First-principles data

Hg6S3Se2Te (P3m1) by Stillinger-Weber (force field) → shear modulus (Hill average) 18.97 GPa, Young's modulus (Hill average) 51.17 GPa, elastic constant C11 80.88 GPa, elastic constant C12 44.55 GPa, elastic constant C13 41.65 GPa, elastic constant C33 89.83 GPa
ordered Hg0.5Zn0.5Se (P3m1) by Stillinger-Weber (force field) → shear modulus (Hill average) 22.50 GPa, Young's modulus (Hill average) 59.87 GPa, elastic constant C11 100.4 GPa, elastic constant C12 47.18 GPa, elastic constant C13 38.57 GPa, elastic constant C33 84.49 GPa
La3YC (Pm-3m) by PET-MAD-S 1.6 (machine-learned potential) → shear modulus (Hill average) 18.66 GPa, Young's modulus (Hill average) 47.69 GPa, elastic constant C11 71.33 GPa, elastic constant C12 18.02 GPa, elastic constant C44 14.65 GPa, Poisson's ratio (Hill average) 0.278
ordered Al0.5Sc0.25In0.25N (R3m) by PET-OMAD-S (machine-learned potential) → shear modulus (Hill average) 132.7 GPa, Young's modulus (Hill average) 331.5 GPa, elastic constant C11 427.3 GPa, elastic constant C12 151.3 GPa, elastic constant C13 86.04 GPa, elastic constant C33 480.5 GPa
Ga3P2As (P3m1) by PET-OMAD-S (machine-learned potential) → shear modulus (Hill average) 42.31 GPa, Young's modulus (Hill average) 106.4 GPa, elastic constant C11 137.8 GPa, elastic constant C12 46.08 GPa, elastic constant C13 35.96 GPa, elastic constant C33 147.7 GPa
L10 iron palladium (P4/mmm) by MACE-MPA-0 (machine-learned potential) → shear modulus (Hill average) 73.50 GPa, Young's modulus (Hill average) 192.4 GPa, energy relative to the P63/mmc structure -70.46 meV/atom
AgCo2Ni (P4mm) by PET-OMat-S (machine-learned potential) → shear modulus (Hill average) 58.88 GPa, Young's modulus (Hill average) 156.0 GPa, elastic constant C11 252.7 GPa, elastic constant C12 76.71 GPa, elastic constant C13 125.5 GPa, elastic constant C33 177.8 GPa
zinc-blende SiGe (F-43m) by r²SCAN → shear modulus (Hill average) 63.75 GPa, Young's modulus (Hill average) 154.1 GPa, energy relative to the Cm structure 8.92 meV/atom, Poisson's ratio (Hill average) 0.209, Vickers hardness (empirical estimate) 9.626 GPa
Ge3C (P3m1) by GFN1-xTB (tight binding) → shear modulus (Hill average) 36.37 GPa, Young's modulus (Hill average) 96.71 GPa, elastic constant C11 135.9 GPa, elastic constant C12 76.87 GPa, elastic constant C13 58.60 GPa, elastic constant C33 195.9 GPa
WTiO4 (P21/c) by MACE-MPA-0 (machine-learned potential) → shear modulus (Hill average) 71.68 GPa, Young's modulus (Hill average) 188.7 GPa, Poisson's ratio (Hill average) 0.316, longitudinal speed of sound in a polycrystal 6.132 km/s, transverse speed of sound in a polycrystal 3.180 km/s, elastic Debye temperature 468.9 K
Ni3In3Sn2 (Pm) by PET-OMat-S (machine-learned potential) → shear modulus (Hill average) 19.22 GPa, Young's modulus (Hill average) 52.87 GPa, Poisson's ratio (Hill average) 0.376, longitudinal speed of sound in a polycrystal 3.454 km/s, transverse speed of sound in a polycrystal 1.542 km/s, elastic Debye temperature 192.5 K
GePb5C2 (R3m) by PET-MAD-S 1.6 (machine-learned potential) → shear modulus (Hill average) 6.66 GPa, Young's modulus (Hill average) 18.90 GPa, elastic constant C11 62.34 GPa, elastic constant C12 30.08 GPa, elastic constant C13 25.43 GPa, elastic constant C33 66.18 GPa
Ga2Al2NP3 (Pm) by PBE (remark: doubtful) → shear modulus (Hill average) 46.59 GPa, Young's modulus (Hill average) 118.6 GPa, Poisson's ratio (Hill average) 0.273, Vickers hardness (empirical estimate) 7.035 GPa, longitudinal speed of sound in a polycrystal 6.622 km/s, transverse speed of sound in a polycrystal 3.702 km/s
VSnS4 (Imma) by MACE-MPA-0 (machine-learned potential) → shear modulus (Hill average) 23.82 GPa, Young's modulus (Hill average) 59.80 GPa
Ni5Ge2Al3 (P4/mmm) by PET-OMat-S (machine-learned potential) → shear modulus (Hill average) 26.45 GPa, Young's modulus (Hill average) 74.76 GPa, elastic constant C11 176.5 GPa, elastic constant C12 132.4 GPa, elastic constant C13 127.3 GPa, elastic constant C33 168.1 GPa
MgHg4S5 (I-4m2) by MACE-MPA-0 (machine-learned potential) → shear modulus (Hill average) 15.64 GPa, Young's modulus (Hill average) 42.41 GPa, elastic constant C11 76.73 GPa, elastic constant C12 27.63 GPa, elastic constant C13 43.58 GPa, elastic constant C33 58.80 GPa